Calculated properties

Q: What does r²SCAN give for orthorhombic GdTa₃O₉ in Pnma, orthorhombic?
A: The shear modulus G is 109 GPa, the Young's modulus is 272 GPa, the Poisson ratio is 0.25, the crystal density is 9.14 g/cm³, the incompressibility K is 183 GPa and the universal anisotropy is 0.37.

Q: What does r2SCAN+rVV10 give for CaNTe in P21/c?
A: The shear modulus G is 15.0 GPa, the Young's modulus is 37.4 GPa, the Poisson ratio is 0.25, the crystal density is 3.40 g/cm³, the incompressibility K is 22.1 GPa and the universal anisotropy is 2.5.

Task: estimate the r2SCAN+rVV10 result for rhombohedral Y₈Si₃AsTe₃ in R-3m, rhombohedral.
Answer: shear modulus G 41.0 GPa, Young's modulus 101 GPa, Poisson ratio 0.23, crystal density 4.93 g/cm³, incompressibility K 62.7 GPa and universal anisotropy 0.74

Task: estimate the r²SCAN result for tetragonal Y₅Ru₂In in I4/mcm, tetragonal.
Answer: shear modulus G 23.8 GPa, Young's modulus 63.1 GPa, Poisson ratio 0.33, crystal density 6.19 g/cm³, incompressibility K 57.8 GPa and universal anisotropy 0.64